First-principles data

According to r2SCAN+rVV10, layered hexagonal (held flat) ZnO with Mg on 50% of the cation sites (clamped to the wurtzite phase's (0001) plane at +3% biaxial strain, one quasi-random Zn24Mg24O48 cell) has a CN_eff(Zn) of 4.1, a mean bond length around Zn of 1.977 Å, a CN_eff(Mg) of 4.4, a mean bond length around Mg of 1.984 Å, a CN_eff(O) of 4.3 and a mean bond length around O of 1.981 Å.
According to r2SCAN+rVV10, wurtzite-type ZnO with lithium substituted on 4.17% and indium on 4.17% of the cation sites (stress-free, one quasi-random Zn44Li2In2O48 cell) has a CN_eff(Zn) of 4.0, a mean bond length around Zn of 1.966 Å, a CN_eff(Li) of 4.0, a mean bond length around Li of 1.968 Å, a CN_eff(In) of 4.0 and a mean bond length around In of 2.058 Å.
According to r2SCAN+rVV10, antipolar orthorhombic (Pbca) ZrO2 with Zn on 6.25% of the cation sites and compensating vacancies on 3.12% of the O sites (stress-free, one quasi-random Zr30Zn2O62 cell) has a CN_eff(Zn) of 5.1, a mean bond length around Zn of 2.094 Å, a CN_eff(Zr) of 6.7, a mean bond length around Zr of 2.142 Å, a CN_eff(O) of 3.4 and a mean bond length around O of 2.139 Å.
At the r2SCAN+rVV10 level, ZnO (wurtzite), Be content 16.7% of cation sites (stress-free, one quasi-random Zn40Be8O48 cell) shows a CN_eff(Zn) of 4.0, a mean bond length around Zn of 1.962 Å, a CN_eff(Be) of 3.9, a mean bond length around Be of 1.685 Å, a CN_eff(O) of 3.6 and a mean bond length around O of 1.879 Å.
At the r2SCAN+rVV10 level, halite-type ZnO with strontium replacing 25% of the host cations (stress-free, one quasi-random Zn36Sr12O48 cell) shows a CN_eff(Zn) of 4.8, a mean bond length around Zn of 2.092 Å, a CN_eff(Sr) of 5.7, a mean bond length around Sr of 2.449 Å, a CN_eff(O) of 4.3 and a mean bond length around O of 2.126 Å.
According to r2SCAN+rVV10, h-BN-like bulk ZnO (layers kept flat) with 25 cat.% Mg overall and alternating Mg-containing and Mg-free basal planes (stress-free, Zn36Mg12O48 cell) has a CN_eff(Zn) of 4.7, a mean bond length around Zn of 2.036 Å, a CN_eff(Mg) of 4.7, a mean bond length around Mg of 2.032 Å, a CN_eff(O) of 4.7 and a mean bond length around O of 2.035 Å.
At the r2SCAN+rVV10 level, Zn$_{0.67}$Mg$_{0.33}$O (wurtzite), Ge content 2.08% of cation sites, compensating cation vacancies 2.08% of cation sites (stress-free, one quasi-random Zn30Mg16GeO48 cell) shows a CN_eff(Zn) of 4.0, a mean bond length around Zn of 1.968 Å, a CN_eff(Mg) of 4.0, a mean bond length around Mg of 1.962 Å, a CN_eff(Ge) of 4.0 and a mean bond length around Ge of 1.779 Å.
According to r2SCAN+rVV10, layered hexagonal phase of ZnO with a magnesium cation fraction of 16.7%, constrained to stay flat (clamped to the wurtzite phase's (0001) plane at -3% biaxial strain, one quasi-random Zn40Mg8O48 cell) has a CN_eff(Zn) of 3.3, a mean bond length around Zn of 1.879 Å, a CN_eff(Mg) of 4.1, a mean bond length around Mg of 1.941 Å, a CN_eff(O) of 3.3 and a mean bond length around O of 1.886 Å.
According to r2SCAN+rVV10, zinc blende ZnO with Mg on 16.7% of the cation sites (stress-free, one quasi-random Zn40Mg8O48 cell) has a CN_eff(Zn) of 4.0, a mean bond length around Zn of 1.968 Å, a CN_eff(Mg) of 4.0, a mean bond length around Mg of 1.957 Å, a CN_eff(O) of 4.0 and a mean bond length around O of 1.966 Å.
At the r2SCAN+rVV10 level, hexagonal layered ZnO with the atomic layers fixed flat (stress-free) shows a CN_eff(Zn) of 4.4, a mean bond length around Zn of 2.024 Å, a CN_eff(O) of 4.4 and a mean bond length around O of 2.024 Å.
At the r2SCAN+rVV10 level, polar o-Hf$_{0.5}$Zr$_{0.5}$O$_{2}$ with 3.12% of the cations replaced by Zn and 1.56% of the O sites left vacant as compensation ((111) film at 0% biaxial strain, one quasi-random Zr16Hf15ZnO63 cell) shows a CN_eff(Zn) of 5.0, a mean bond length around Zn of 2.084 Å, a CN_eff(Hf) of 6.7, a mean bond length around Hf of 2.128 Å, a CN_eff(Zr) of 6.7 and a mean bond length around Zr of 2.144 Å.
At the r2SCAN+rVV10 level, ZnO (wurtzite), Mg content 33.3% of cation sites ((0001) film at -1% biaxial strain, one quasi-random Zn32Mg16O48 cell) shows a CN_eff(Zn) of 4.0, a mean bond length around Zn of 1.965 Å, a CN_eff(Mg) of 4.0, a mean bond length around Mg of 1.953 Å, a CN_eff(O) of 4.0 and a mean bond length around O of 1.961 Å.
According to r2SCAN+rVV10, wurtzite ZnO with Be on 4.17% of the cation sites (stress-free, one quasi-random Zn46Be2O48 cell) has a CN_eff(Zn) of 4.0, a mean bond length around Zn of 1.965 Å, a CN_eff(Be) of 4.0, a mean bond length around Be of 1.691 Å, a CN_eff(O) of 3.9 and a mean bond length around O of 1.943 Å.
At the r2SCAN+rVV10 level, layered hexagonal (held flat) ZnO with Li on 8.33% of the cation sites and Ga on 8.33% of the cation sites (stress-free, one quasi-random Zn40Li4Ga4O48 cell) shows a CN_eff(Zn) of 4.4, a mean bond length around Zn of 2.019 Å, a CN_eff(Li) of 4.0, a mean bond length around Li of 2.008 Å, a CN_eff(Ga) of 4.6 and a mean bond length around Ga of 1.922 Å.
According to r2SCAN+rVV10, Zn$_{0.67}$Mg$_{0.33}$O (wurtzite), Y content 12.5% of cation sites, compensating cation vacancies 6.25% of cation sites (stress-free, one quasi-random Zn23Mg16Y6O48 cell) has a CN_eff(Zn) of 4.0, a mean bond length around Zn of 1.970 Å, a CN_eff(Mg) of 4.3, a mean bond length around Mg of 1.994 Å, a CN_eff(Y) of 4.4 and a mean bond length around Y of 2.194 Å.
At the r2SCAN+rVV10 level, sphalerite-structure Zn$_{0.67}$Mg$_{0.33}$O:Be (8.33 at.% of cations) (stress-free, one quasi-random Zn28Mg16Be4O48 cell) shows a CN_eff(Zn) of 4.0, a mean bond length around Zn of 1.967 Å, a CN_eff(Mg) of 4.0, a mean bond length around Mg of 1.957 Å, a CN_eff(Be) of 4.0 and a mean bond length around Be of 1.699 Å.
At the r2SCAN+rVV10 level, wurtzite ZnO with Cd on 16.7% of the cation sites (stress-free, one quasi-random Zn40Cd8O48 cell) shows a CN_eff(Zn) of 4.0, a mean bond length around Zn of 1.971 Å, a CN_eff(Cd) of 4.0, a mean bond length around Cd of 2.172 Å, a CN_eff(O) of 3.9 and a mean bond length around O of 1.990 Å.
At the r2SCAN+rVV10 level, rock-salt Zn$_{0.67}$Mg$_{0.33}$O with 4.17% of the cations replaced by Na and 2.08% of the O atoms removed for charge neutrality (stress-free, one quasi-random Zn30Mg16Na2O47 cell) shows a CN_eff(Zn) of 5.7, a mean bond length around Zn of 2.114 Å, a CN_eff(Mg) of 6.0, a mean bond length around Mg of 2.104 Å, a CN_eff(Na) of 6.0 and a mean bond length around Na of 2.241 Å.
According to r2SCAN+rVV10, anatase TiO2 with 1 Zn for Ti and 1 interstitial Zn in 8 formula units (lowest arrangement found, stress-free, space group P1) (remark: not checked against measurements) has a CN_eff(Zn) of 5.3 and a largest deviation of O from its ideal lattice site of 0.18 Å.
According to r2SCAN+rVV10, rock salt ZnO with Li on 25% of the cation sites and Sc on 25% of the cation sites (stress-free, one quasi-random Zn24Li12Sc12O48 cell) has a CN_eff(Zn) of 5.8, a mean bond length around Zn of 2.122 Å, a CN_eff(Sc) of 5.8, a mean bond length around Sc of 2.101 Å, a CN_eff(Li) of 5.6 and a mean bond length around Li of 2.157 Å.
At the r2SCAN+rVV10 level, ZnO (wurtzite), La content 4.17% of cation sites, compensating cation vacancies 2.08% of cation sites (stress-free, one quasi-random Zn45La2O48 cell) shows a CN_eff(Zn) of 4.0, a mean bond length around Zn of 1.970 Å, a CN_eff(La) of 4.5, a mean bond length around La of 2.348 Å, a CN_eff(O) of 3.8 and a mean bond length around O of 1.974 Å.
According to r2SCAN+rVV10, wurtzite ZnO with Be on 25% of the cation sites ((0001) film at -3% biaxial strain, one quasi-random Zn36Be12O48 cell) has a CN_eff(Zn) of 4.0, a mean bond length around Zn of 1.940 Å, a CN_eff(Be) of 3.9, a mean bond length around Be of 1.653 Å, a CN_eff(O) of 3.4 and a mean bond length around O of 1.815 Å.
According to r2SCAN+rVV10, Li-substituted wurtzite Zn$_{0.67}$Mg$_{0.33}$O, 8.33% on cation sites, with 4.17% of O sites vacant to compensate (stress-free, one quasi-random Zn28Mg16Li4O46 cell) has a CN_eff(Zn) of 3.9, a mean bond length around Zn of 1.963 Å, a CN_eff(Mg) of 3.9, a mean bond length around Mg of 1.958 Å, a CN_eff(Li) of 3.0 and a mean bond length around Li of 1.892 Å.